| compound | space group | theory | calculated smallest direct gap [eV] | bandgap calculated with spin–orbit coupling (SOC) [eV] | experiment |
|---|---|---|---|---|---|
| SrTa2O6 | P-31m | HSE06 | 6.06 | 6.01 | SrTa2O6 (orthorhombic, Pnma): band gap = 4.4 eV; SrTa2O6 (phase not stated): band gap = 4.4 eV (powder) |